{"compound": "GaAl2As2P", "space_group": "P3m1", "system": "neutral P-on-Ga antisite, 24-atom cell", "method": "DFT-r2SCAN", "mean radial displacement of the defect's first coordination shell (positive outward) [angstrom]": 0.060, "max. displacement of host atoms [angstrom]": 0.080}
{"compound": "CoNiSi4", "space_group": "#123", "system": "neutral Ni vacancy defect (VNi), 24-atom cell", "method": "DFT-r2SCAN", "mean radial displacement of the defect's first coordination shell (positive outward) [angstrom]": -0.052, "max. displacement of host atoms [angstrom]": 0.053}
{"compound": "GeSe2", "space_group": "#122", "system": "neutral Ge vacancy defect (VGe), 24-atom cell", "method": "DFT-PBE", "mean radial displacement of the defect's first coordination shell (positive outward) [angstrom]": -0.655, "max. displacement of host atoms [angstrom]": 0.909}
{"compound": "ordered Sn0.5Ge0.5Se2", "space_group": "#10", "system": "neutral antisite Ge on the Sn sublattice (GeSn), under +1.5% of biaxial strain in the (100) plane ({0001} on the underlying hexagonal axes), 24-atom cell", "method": "PBE+D3(BJ)", "mean radial displacement of the defect's first coordination shell (positive outward) [angstrom]": -0.110, "max. displacement of host atoms [angstrom]": 0.119}